Computed values

Formula	Space group	Theory	Result
Th3PaSe4	I4/mmm	r2SCAN+rVV10	resistivity times mean free path along worst axis 16.8 ×10⁻¹⁶ Ω m²
BaVP	P4/nmm	r2SCAN+rVV10	resistivity times mean free path along worst axis 254 ×10⁻¹⁶ Ω m²
CaZn2GaGe	Imm2	r²SCAN	resistivity times mean free path along worst axis 51.8 ×10⁻¹⁶ Ω m²
Ag2Au3Sb	Cmmm	r²SCAN	resistivity times mean free path along worst axis 14.9 ×10⁻¹⁶ Ω m²
MgGa5	Cm	r²SCAN	resistivity times mean free path along worst axis 8.82 ×10⁻¹⁶ Ω m²
Ga5Bi	Cmmm	r²SCAN	resistivity times mean free path along worst axis 9.11 ×10⁻¹⁶ Ω m²
HfZr9In2	P4/mmm	r²SCAN	resistivity times mean free path along worst axis 28.7 ×10⁻¹⁶ Ω m²
Y4In3Te8	C2/m	r2SCAN+rVV10	resistivity times mean free path along worst axis 130 ×10⁻¹⁶ Ω m²
La2Ni2Ge3	Cmcm	r²SCAN	resistivity times mean free path along worst axis 55.4 ×10⁻¹⁶ Ω m²
HfZr12Al3	P4/mmm	r²SCAN	resistivity times mean free path along worst axis 25.2 ×10⁻¹⁶ Ω m²
PdRh3Te6	R3	r²SCAN	resistivity times mean free path along worst axis 25.2 ×10⁻¹⁶ Ω m²
Sc2HfZnN	P4/mmm	r²SCAN	resistivity times mean free path along worst axis 24.2 ×10⁻¹⁶ Ω m²
Sr2Pt2Zn	C2/c	r²SCAN	resistivity times mean free path along worst axis 40.7 ×10⁻¹⁶ Ω m²
Mo2Ni5Pt2	C2/m	r²SCAN	resistivity times mean free path along worst axis 20.9 ×10⁻¹⁶ Ω m²
V8Ga2Al	C2/m	r²SCAN	resistivity times mean free path along worst axis 62.8 ×10⁻¹⁶ Ω m²
Ti4NbAl3	P4/mmm	r²SCAN	resistivity times mean free path along worst axis 56.5 ×10⁻¹⁶ Ω m²
TiTaZn2	P4/mmm	r²SCAN	resistivity times mean free path along worst axis 21.9 ×10⁻¹⁶ Ω m²; spin polarisation of current 1 %
La12In3Al	P4/mmm	r²SCAN	resistivity times mean free path along worst axis 17.7 ×10⁻¹⁶ Ω m²; spin polarisation of current -3 %
MgAg5Sb	P4/mmm	r²SCAN	resistivity times mean free path along worst axis 11.6 ×10⁻¹⁶ Ω m²
Ca2IrAgN	P4/mmm	r²SCAN	resistivity times mean free path along worst axis 35.7 ×10⁻¹⁶ Ω m²
Hf2MnRu	P4/mmm	r²SCAN	resistivity times mean free path along worst axis 22.4 ×10⁻¹⁶ Ω m²
Sr3Ni4Sn4	Immm	r²SCAN	resistivity times mean free path along worst axis 51.3 ×10⁻¹⁶ Ω m²
Hf2Al3	P4/m	r²SCAN	resistivity times mean free path along worst axis 17.8 ×10⁻¹⁶ Ω m²
Ta2CoSi2	C2/m	r²SCAN	resistivity times mean free path along worst axis 46.2 ×10⁻¹⁶ Ω m²